Calculations on Rb3CeTb3Se8 [R-3m] with r2SCAN+rVV10 yield a distance to the next valence band of 0.00 eV. With r2SCAN, we obtain for PbMg$_6$O$_8$ [No. 225] a distance to the next valence band of 0.00 eV. With r2SCAN+rVV10, we obtain for C$_{12}$H$_9$CdCl$_2$N$_3$ [No. 2] a distance to the next valence band of 0.18 eV. Calculations on NaGaHfCl6 [P-31c] with r2SCAN+rVV10 yield a distance to the next valence band of 0.50 eV. With r2SCAN+rVV10, we obtain for ordered SrSe$_{0.5}$S$_{0.5}$ [No. 129] a distance to the next valence band of 0.00 eV. With r2SCAN+rVV10, we obtain for Y2SnS4 [Fd-3m] a distance to the next valence band of 0.00 eV. With r2SCAN, we obtain for Pb$_3$(B$_3$O$_7$)(NO$_3$) [No. 62] a distance to the next valence band of 0.00 eV. Calculations on Rb$_3$Pm$_2$AcTe$_6$ [No. 12] with r2SCAN+rVV10 yield a distance to the next valence band of 0.00 eV. With r2SCAN+rVV10, we obtain for Rb2MgSe2 [Ibam] a distance to the next valence band of 0.22 eV. With r2SCAN+rVV10, we obtain for Rb3DyY2Se6 [C2/m] a distance to the next valence band of 0.00 eV. Calculations on Cs$_3$Mo$_2$O$_7$Br [No. 194] with r2SCAN yield a distance to the next valence band of 0.00 eV. Calculations on Cs$_2$PtTe$_2$ [No. 71] with r2SCAN+rVV10 yield a distance to the next valence band of 0.37 eV. Calculations on CsPm(SeO4)2 [P-3] with r2SCAN yield a distance to the next valence band of 0.00 eV. With r2SCAN, we obtain for spinel magnesium gallate a distance to the next valence band of 0.00 eV. With r2SCAN+rVV10, we obtain for NaDyIn2Cl6 [R3] a distance to the next valence band of 0.02 eV. Calculations on K2AgAlAs2 [Ibam] with r2SCAN+rVV10 yield a distance to the next valence band of 0.27 eV.